First-principles data

Compound; Symmetry; Theory; Result
Y2MgVO6; R-3; r2SCAN+U; magnetic moment on the vanadium atom 0.78 Bohr magnetons
O3-NaVS2; R-3m; r²SCAN; "magnetic moment on the vanadium atom 1.79 Bohr magnetons; magnetic moment on the sulfur atom -0.05 Bohr magnetons"
Na3SrNp2S6; C2/m; r²SCAN; magnetic moment on the neptunium atom 3.31 Bohr magnetons
Y3Mn2C6; P63/m; r²SCAN; magnetic moment on the yttrium atom -0.04 Bohr magnetons
SrMnTi(PO4)3; Cc; r2SCAN+U; magnetic moment on the manganese atom 3.30 Bohr magnetons
Mn2CoNi; P4/mmm; r²SCAN; "magnetic moment on the manganese atom 3.41 Bohr magnetons; magnetic moment on the cobalt atom 1.46 Bohr magnetons; magnetic moment on the nickel atom 0.95 Bohr magnetons"
CaAg2CrF8; P2/m; r2SCAN+U; "magnetic moment on the silver atom -0.31 Bohr magnetons; magnetic moment on the chromium atom 2.38 Bohr magnetons"
RbBaCrS4; P21/m; r2SCAN+rVV10; magnetic moment on the chromium atom 1.05 Bohr magnetons